ordered NiSb0.5As1.5 [Pm]
functional: r2SCAN
Sb-site Vzz: 9.66 ×10²¹ V/m²
asymmetry parameter η of the Sb EFG tensor: 0.92
unsigned quadrupole coupling constant (QCC) of Sb: 127 MHz
max. NQR freq. (Sb): 34.0 MHz

La2MgZnS5 [Cmc2_1]
functional: r2SCAN shifted to the HSE06 gap
calculated absorption onset energy minus bandgap: 0.54 eV
direct absorption edge (α = 10 μm⁻¹): 3.68 eV
direct absorption coefficient at 589 nm: 0.00 per μm
ideal solar cell efficiency for a 0.5 μm thick absorber with direct absorption only: 9.7 %

Y3Ru8B6 [Fmmm]
functional: r2SCAN
formation enthalpy: -0.5 eV atom⁻¹

KSnS4 [P2_1/c]
functional: r2SCAN+rVV10
shear modulus: 12.6 GPa
modulus of elasticity: 32.1 GPa
Poisson ratio (ν): 0.27
calculated density: 2.97 g/cm^3
bulk modulus −V(∂P/∂V): 21.2 GPa
universal anisotropy index A^U: 1.5
experimental value: density 2.95 g/cm³ (monoclinic, calculated from the measured cell, X-ray)

Nb6MoFe [I4/mmm]
functional: r2SCAN
shear modulus: 60.0 GPa
modulus of elasticity: 163 GPa
Poisson ratio (ν): 0.35
calculated density: 8.73 g/cm^3
bulk modulus −V(∂P/∂V): 185 GPa
universal anisotropy index A^U: 0.14

La2MgCu [P4/mmm]
functional: r2SCAN
R(450 nm): 60 %
R(550 nm): 57 %
R(633 nm): 60 %
R(650 nm): 60 %

CaNiSi2 [P6_3/mmc]
functional: r2SCAN
mean imaginary part of the interband dielectric function from 800 to 2500 nm: 9.1

LiAc3Mn2O9 [P-3m1]
functional: r2SCAN+U
net spin moment: 0.0 μB/atom